Compound & Case & Method & Remark & Result \\
\hline
a single Fe adatom at an A step (with a square microfacet) of Au(111) & - & transition-state theory on RPBE with r2SCAN+rVV10's prefactor & the same calculation in r2SCAN+rVV10 missed its lab check on barriers; the adatom is metastable, as it's lower once it enters or rearranges the surface & hopping rate per path along the step edge, at its foot, at 25 °C 3400 s⁻¹; hopping rate per path along the step edge, at its foot, at 100 °C 220000 s⁻¹; hopping rate per path along the step edge, at its foot, at 250 °C 2.6e+07 s⁻¹; hopping rate per path along the step edge, at its foot, at 400 °C 3.7e+08 s⁻¹ \\
hafnon (HfO$_{4}$Si) & substitutional phosphorus on the silicon site complexed with substitutional titanium on the hafnium site, charge -3, spin 1, about C1 symmetry, nucleus: Hf with 8 O at 2.11 to 2.35 Å, 3.55 Å from the atom with the most spin & HSE06 & hardly checked against measurements for such a metal; the isotropic part lacks core polarization & ¹⁷⁷Hf principal hyperfine coupling constant (smallest in magnitude) 4.56 MHz; ¹⁷⁷Hf HFC principal value A$_{ii}$ (second largest in magnitude) 4.84 MHz; largest-magnitude principal value of the ¹⁷⁷Hf hyperfine tensor 5.02 MHz \\
β-Si3N4(0001) with 6.0 NH2 and 6.0 NH per nm² & etch step (*N)2(*NH)SiF + HF(g) + HF(g) → (*N)(*NH)SiF2 + *NH + HF(g) (HF breaking the Si-N back bond (to *N), with a second HF as the proton's relay), 1.50 nm² cell & RPBE//r2SCAN+rVV10 & r2SCAN+rVV10 missed its lab check on barriers; a barrierless path may exist; a better way to the gas may need less; a higher saddle may lie on the way; the saddle covers only part of the step & overall barrier including desorption (largest rise from any state to a later one) 1.93 eV \\
unsupported 8-cation-layer (101) slab cleaved from ferroelectric o-Hf$_{0.5}$Zr$_{0.5}$O$_{2}$ (Pca21) & polar c axis, layer-by-layer Hf/Zr ordering, 3 adsorbed H$_{2}$O per face per 37 Å² surface unit cell & PBEsol on r2SCAN+rVV10 geometries & not checked against measurements; it may have no barrier to the lower form; sensitive to the arrangement of H; only metastable & vacuum level on the side the polarization points toward minus that on the opposite side -2.37 eV \\